Simulation summary

1. Zn-Sn compound ZnSn4 in Ccce, (110) surface, 11.3 Å thin film: SG4 WF 4.0 eV
2. GaAlBAs3 in Imm2, (100) surface, 9.4 Å film: DFT-LDA (remark: doubtful) WF 4.9 eV
3. scandium oxide Sc4O in Cmce, (110) surface, 8.4 Å thin film: EV93 WF 2.6 eV
4. MoRu7 in P-6m2, (11-20) surface, 6.8 Å film: HISS WF 4.4 eV
5. Mg-Ti-Ir compound MgTi2Ir2, thin film exposing the (101) face, thickness t ≈ 11 Å (ordered-cell indices): DFT (r2SCAN) WF 3.8 eV
6. C11b molybdenum digermanide (100), 6.6 Å thin film: hybrid DFT (HSE06) WF 4.7 eV
7. Sc-Pd-Cu compound Sc2PdCu2 in I4/mmm, (110) surface, 11.6 Å thin film: DFT (r2SCAN) WF 3.8 eV
8. Ba5ZnIn2, (010) film, about 7 Å thick (on the ordered crystal's own axes), with Sr for the outermost Ba: optB88-vdW WF 2.6 eV
9. Pd2AuCu2, (001) film, about 9 Å thick ({110} on the underlying tetragonal axes): rVV10 WF 4.9 eV
10. Ti3MoIr2 in Cmmm, (100) surface, 4.4 Å film: SG4 WF 4.3 eV
11. KZrTe2, (11-20) film, about 8 Å thick (on the ordered crystal's own axes), with Rb for the outermost K: vdW-DF-C09 WF 3.0 eV
12. Cu2O (dicopper oxide) in P43212, (101) surface, 3.5 Å thin film: vdW-DF2 WF 5.2 eV; vs experimental value: Cu2O (Pn-3m): work function 5.3 eV